{"compound": "In2GeS4", "space_group": "Pnma", "method": "HSE06 + SOC", "undoped thermopower S at 900 K with relaxation time inversely proportional to the DOS [uV/K]": -718}